Calculated properties

formula; space group; method; result
SrCaRe2O6; Pmn21; r2SCAN; "largest local moment 1.20 μB; net magnetization 0.00 T; energy gain of the FM state over the most stable alternative spin configuration -403 meV per magnetic atom"
Ba2FeO4; Cmce; PBEsol+U, of the electrons alone, at long wavelengths; "refractive index 2.759; optical birefringence 0.437"